When C3H8ON2 (Fdd2, orthorhombic) is calculated with r2SCAN+rVV10, the formation energy per atom is -0.35 eV atom⁻¹. We ran DFT-r2SCAN on ThGeSe (I4/mmm, tetragonal) and found that its formation energy per atom is -1.45 eV atom⁻¹. When MnVF4 (Cmmm) is calculated with r2SCAN+U, the formation energy per atom is -2.97 eV atom⁻¹. When WSrN3 (P1, triclinic) is calculated with DFT-r2SCAN, the formation energy per atom is -0.82 eV atom⁻¹. We ran DFT-r2SCAN on Sr5Al2F16 (Ccce) and found that its formation energy per atom is -4.13 eV atom⁻¹. When double perovskite TaNdSr2O6 is calculated with DFT-r2SCAN, the formation energy per atom is -3.37 eV atom⁻¹. We ran r2SCAN+rVV10 on BiGa4As3 (P-43m, cubic) and found that its formation energy per atom is -0.27 eV atom⁻¹. We ran DFT-r2SCAN on InYF6 (Fm-3m, cubic) and found that its formation energy per atom is -3.59 eV atom⁻¹. We ran DFT-r2SCAN on TiSi2O6 (C2/c) and found that its formation energy per atom is -3.10 eV atom⁻¹. We ran r2SCAN+rVV10 on TaBa3NaS6 (R-3c, rhombohedral) and found that its formation energy per atom is -1.99 eV atom⁻¹. We ran r2SCAN+rVV10 on SiS2-type BeCl2 and found that its formation energy per atom is -1.69 eV atom⁻¹. As measured, it has a formation enthalpy of -494 kJ/mol, or -1.71 eV/atom (SiS2 type). When Cu3TaTe3S (R3m) is calculated with r2SCAN+rVV10, the formation energy per atom is -0.39 eV atom⁻¹. We ran DFT-r2SCAN on Nb2Hg2O7 pyrochlore and found that its formation energy per atom is -2.00 eV atom⁻¹. When CuCaF4 (I4/mcm, tetragonal) is calculated with DFT-r2SCAN, the formation energy per atom is -3.06 eV atom⁻¹. We ran r2SCAN+rVV10 on CuSe2O5 (C2/c, monoclinic) and found that its formation energy per atom is -0.81 eV atom⁻¹. We ran DFT-r2SCAN on CsP4N7 (Pnma) and found that its formation energy per atom is -0.62 eV atom⁻¹.